First-principles data

At the r2SCAN level, a PbO(001) slab in I41/a shows a surface energy σ of 0.33 J/m2. At the r2SCAN+rVV10 level, the (010) surface of TlO(OH) in P21/c shows a surface energy σ of 0.72 J/m2. According to r2SCAN, a LaAuAl3(112) slab in I4mm has a surface energy σ of 1.22 J/m2. According to r2SCAN, the (102) surface of SrB2C2 in P4/mbm has a surface energy σ of 1.45 J/m2. At the r2SCAN level, a Mg2HgSn3I12(01-1) slab in P-1 shows a surface energy σ of 0.08 J/m2. At the r2SCAN level, a CuNi40IrTe32(001) slab in Pm shows a surface energy σ of 0.17 J/m2. At the r2SCAN level, the (210) surface of Ti5Os8Ge3 in Pm-3m shows a surface energy σ of 3.06 J/m2. According to r2SCAN+rVV10, a La27As26I(110) slab in Pm-3m (remark: perhaps lowered by a distortion) has a surface energy σ of 0.86 J/m2. According to r2SCAN, the (100) surface of Y2W3O12 in P213 has a surface energy σ of 0.68 J/m2. At the r2SCAN level, the (101) surface of Cs3ZnBr5 in I4/mcm shows a surface energy σ of 0.16 J/m2. According to r2SCAN+D4, an AsPSe3(010) slab in P21/c has a surface energy σ of 0.14 J/m2. According to r2SCAN, a CsBaSr2Ge4(001) slab in Cmm2 has a surface energy σ of 0.08 J/m2.